[PBEsol+SOC] Zr2InGa (space group Cmmm): density of states within about 0.4 eV of the Fermi energy = 0.683 states/eV per atom
[r²SCAN] MoWB4 (space group R3m), 1/1 superlattice: ΔHf = -0.4 eV per atom